DFT results

Compound	Space group	System	expt.	Theory	Result
TiO2	Pnma	+2% biaxial strain in the (010) plane	unstrained TiO2 (phase not stated): band gap 2.9 eV	r2SCAN0	calculated E<sub>gap</sub> 5.54 eV
CaSrRu2O6	Amm2	-	-	LDA	total magnetic moment per atom 0.00 Bohr magnetons per atom